1. TiZrSnS₆ (No. 8): DFT-LDA (remark: doubtful: it includes the strain energy of another functional's geometry) ΔH_mix relative to TiSn₂S₆ (C2/m) and TiZr₂S₆ (C2/m) 11.72 meV per atom